* monolayer WSe2 capped with amorphous Al2O3, O atom (bonded to 4 Al at 1.86 to 2.27 Å; 6.1 Å into the amorphous Al2O3 from the interface) in a stack: HSE06 ΔSCF on HSE06+D3(BJ) geometries (remark: atoms' shifts narrowly missed their lab check; one small model of the interface) O 1s BE shift (reference: mean peak position inside the amorphous Al2O3 film) -0.12 eV
* vacancy-compensated Ga-doped Pca2₁ Hf0.5Zr0.5O2, Ga on 6.25% of cation sites and vacancies on 1.56% of O sites, 0 GPa, Hf15Zr15Ga2O63 quasirandom supercell, single configuration: r²SCAN+rVV10 effective coordination of Ga atoms 4.9, average bond length l_av of Ga 1.963 Å, effective coordination of Hf atoms 6.7, average bond length l_av of Hf 2.128 Å, effective coordination of Zr atoms 6.5, average bond length l_av of Zr 2.136 Å
* polar o-phase (Pca21) ZrO2 containing uncompensated O vacancies at a site concentration of 1.56%, fully relaxed Zr32O63 supercell, single-domain, x_1 along the long axis and x_3 along P, with P referenced to fluorite: DFT-PBEsol (remark: not checked against measurements) elastic constant C11 365 GPa, elastic constant C22 367 GPa, elastic constant C33 345 GPa, elastic constant C23 121 GPa, elastic constant C13 112 GPa, elastic constant C12 147 GPa
* the gas-phase reaction Ir(thd)(CO)2 → Ir(CO)2 + thd, thd: 2,2,6,6-tetramethyl-3,5-heptanedionato: a collision-limit estimate on CCSD(T)//PBE0-D3(BJ) (remark: not checked against measurements; spin-orbit coupling is treated only roughly) upper limit of log10 k∞ (k∞ in s⁻¹) at 200 °C -28.8, upper limit of log10 k∞ (k∞ in s⁻¹) at 300 °C -20.0, upper limit of log10 k∞ (k∞ in s⁻¹) at 400 °C -13.9
* free-standing (110) slab of monoclinic (P21/c) Hf0.5Zr0.5O2 with 16 cation layers, layered order with Hf and Zr each on every other plane, no surface passivation: r²SCAN+rVV10 (remark: not checked against measurements) effective coordination number (ECN) in cation layer 1, counting from the face with higher E_vac 5.3, effective coordination number (ECN) in cation layer 2, counting from the face with higher E_vac 6.5, effective coordination number (ECN) in cation layer 3, counting from the face with higher E_vac 6.7, effective coordination number (ECN) in cation layer 4, counting from the face with higher E_vac 6.7, effective coordination number (ECN) in cation layer 5, counting from the face with higher E_vac 6.8, effective coordination number (ECN) in cation layer 6, counting from the face with higher E_vac 6.7
* amorphous 4:2:3 indium-gallium-zinc oxide, O atom (bonded to 1 In, 1 Ga and 1 Zn at 1.81 to 2.23 Å), non-defective cell, melt-quench realization 4: r²SCAN with semicore states (remark: such values missed their lab check; a learned potential made the glass) ¹⁷O QCC (C_Q) 4.56 MHz
* an isolated pair of neutral Ca and Cd atoms, lowest electronic state found, relative to the separate atoms: scalar-relativistic r²SCAN (remark: not checked against measurements) potential energy of interaction with the atoms 0.25 Å apart 9945.9 eV, potential energy of interaction with the atoms 0.3 Å apart 6605.0 eV, potential energy of interaction with the atoms 0.35 Å apart 4446.2 eV, potential energy of interaction with the atoms 0.4 Å apart 3117.9 eV, potential energy of interaction with the atoms 0.45 Å apart 2259.0 eV, potential energy of interaction with the atoms 0.5 Å apart 1680.4 eV
* zinc blende GeSi, Hf at the Si position (Hf_{Si}): DD-RSH-CAM (remark: this charge state isn't settled) closest hafnium–germanium distance, charge state +2 2.59 Å, off-centre displacement of the Hf atom at charge +2 1.89 Å
* Pd_4/AlN(10-10) (clean surface), lowest-energy structure found, unreacted with the surface: r²SCAN+rVV10 (remark: this method missed its lab check; this method wrongly makes the bulk metal magnetic) energy per metal atom referenced to the bulk phase of the metal 0.98 eV
* rocksalt MgO, (001) film, -2% epitaxial strain, I4/mmm structure: r²SCAN+rVV10 (remark: not checked against measurements) total-energy difference (strained minus stress-free cell) 18.3 meV per formula unit, mean in-plane stress σ_∥ (tension positive) -8.4 GPa
* gaseous RhO2, name: rhodium dioxide: ωB97M-V//ωB97X-D3(BJ) Rh 5s contribution to the orbital occupied by the extra electron at the optimized anion geometry 40 %, Rh 4d contribution to the orbital occupied by the extra electron at the optimized anion geometry 35 %, O 2p contribution to the orbital occupied by the extra electron at the optimized anion geometry 22 %, rms radius of the added electron's orbital at the anion equilibrium geometry 1.6 Å
* solid Ru(C5H4SiMe3)2 (C5H4SiMe3 has SMILES C[Si](C)(C)c1cc[cH-]c1), molecular solid, P21/c, 2 f.u. per primitive cell, assumed isostructural with the iron analogue: r²SCAN+rVV10//rev-vdW-DF2 (remark: the same calculation in rev-vdW-DF2 missed its lab check on differences between like compounds) electronic energy change on sublimation (no vibrational terms) 128.9 kJ/mol, enthalpy of sublimation at 298 K, estimated as the static sublimation energy minus 2RT 124.0 kJ/mol
* acid dissociation [MoO2(H2PO4)2(H2O)2] ⇌ [MoO2(H2PO4)2(OH)(H2O)]⁻ + H⁺ in water, ligand, in any protonation state: phosphate: ωB97M-V/C-PCM//B3LYP-D4 with no outer waters and a literature proton hydration energy (remark: the same calculation in ωB97M-V/SMD missed its lab check) acidity constant pK_a at 25 °C -8.5
* orthorhombic SrPdIn4 intermetallic [Cmcm], DFT-r2SCAN optimised structure, a_0 < c_0 < b_0: DFT-PBEsol Sharvin conductance per unit area through the (111) plane 0.498 ×10¹⁵ S/m²
* fourth transition state in the aqueous cleavage of the Si-O bond of SiF3-OGe(OH)3 (a cluster model of SiGe's oxide) by water, 3 further explicit waters, in pure water, associative path; at this point: Si-O breaks: ωB97M-V/SMD//B3LYP-D4 Si-O Wiberg bond order (bond to the leaving group) 0.25, q_IAO(central Si) 2.05 e, leaving O atom charge (IAO) -0.82 e
* amorphous 1:1:4 indium-gallium-zinc oxide, O atom (bonded to 2 In and 2 Zn; 3.62 Å from the defect) at interstitial H (charge -1; as a hydroxyl; nearest metals Ga at 2.5 Å, Zn at 2.6 Å, Zn at 2.6 Å, In at 2.6 Å and Zn at 2.7 Å): DFT-r2SCAN (remark: such values missed their lab check; a learned potential made the glass; it may ionize in a larger cell; metals trap two of the electrons, and in HSE06 such forms are almost never as stable as charge +1) ¹⁷O QCC (C_Q) 1.65 MHz, quadrupolar asymmetry parameter η_Q 0.59
* CH2C(CH2)C(CH)CH/RuSi(110) (CsCl-type, Ru/Si-terminated): rev-vdW-DF2 (remark: the surface itself rearranges) net Bader charge of the adsorbate -2.32 e, work function change upon adsorption at one adsorbate per 0.97 nm² -0.64 eV, harmonic ν_max of the adsorbate 3137 1/cm
* O_i defect in amorphous In-Zn oxide, cation ratio In:Zn = 1:3, at a site where it rests at charge 0 as a peroxide ion, with O bonded to Zn at 1.94 Å, Zn at 2.08 Å, Zn at 2.15 Å, and O bonded to Zn at 1.99 Å, Zn at 2.14 Å, Zn at 2.29 Å: DFT-r2SCAN (remark: a learned potential made the glass; not checked against measurements, and a related check on crystals missed; the RPA puts such levels lower in energy; one site in one model; includes a lasting rearrangement of the glass) (0/−2) defect level below the bottom of the conduction band 0.38 eV
* β-Si3N4 [P63/m], S at the N position (S_{N}), 3-coordinate N site, mean N–Si bond length 1.74 Å, spin-only moments 0 μB (charge -1) and 1 μB (charge -2), charge -1 in a higher-lying local minimum: HISS (remark: it has rearranged away from the named sites; one charge is never the lowest (negative U); this method missed its lab check) (−1/−2) defect level above the top of the valence band 5.00 eV, (−1/−2) defect level below the bottom of the conduction band 1.62 eV
* monoclinic indium gallium zinc oxide (InGaZnO4) [P2/m], F–Si complex (F_{i}–Si_{Ga}), Ga and Zn ordered in rows, charge +1, spin 1/2, about C1 symmetry, nucleus: O with 1 Ga at 1.87 Å and 2 Zn at 1.96 to 2.05 Å, 2.25 Å from the atom with the most spin: DFT-HSE06 (remark: a lower, rearranged state exists) ¹⁷O principal hyperfine coupling constant (smallest in magnitude) -23.9 MHz, ¹⁷O A-tensor eigenvalue of intermediate magnitude -24.3 MHz, oxygen-17 hyperfine interaction tensor eigenvalue farthest from zero -185 MHz, core correction A_1c to the ¹⁷O Fermi-contact hyperfine coupling 45.9 MHz
* Si dangling bond (backed by two C and one N) with added H near the interface of nitrided SiO2 on 4H-SiC(11-20), depth 0.7 Å in 4H-SiC, interface 2: DFT-r2SCAN (remark: one site in one model; a lower structure may be missing; the same calculation in HSE06 missed its lab check) binding energy of H relative to a free H atom (positive if bound), charge state 0 before and after binding 3.94 eV, binding energy of H relative to the gas-phase atom (Fermi energy at the valence-band maximum of 4H-SiC, positive if favourable) 3.01 eV, binding energy with respect to free atomic hydrogen for a mid-gap Fermi level in 4H-SiC (positive means favourable) 3.94 eV, H binding energy E_b (free-atom reference, positive if bound, E_F at the 4H-SiC CBM) 3.71 eV
* h-BN [P63/mmc], Co at the B position (Co_{B}): DFT-HSE06 (remark: less sure for a partly filled d or f shell; the host's gap may be too narrow; this method missed its lab check) (+1/0) defect level above the top of the valence band 1.12 eV, donor ionization energy (+1/0) 4.39 eV, acceptor ionization energy (0/−1) 2.62 eV, (0/−1) defect level below the bottom of the conduction band 2.89 eV
* gaseous RhClBr⁺, triplet, cation of: bromochlororhodium: r²SCAN-D4//ωB97X-D3(BJ) (remark: a ground state's spin is unsure) E_elec(S = 2) − E_elec(S = 1) -0.18 eV
* C [Fd-3m], Te on C's site: DFT-r2SCAN (remark: this charge state isn't settled) m_loc(Te), q = +1, PAW-sphere projection 0.17 μB, m_loc(Te), q = -1, PAW-sphere projection 0.01 μB